We ran r²SCAN on MgCd2S3 (P-3m1, #164) (ε_biax = +1.5% in the (0001) plane) and found that its volume per atom is 20 Å³/atom.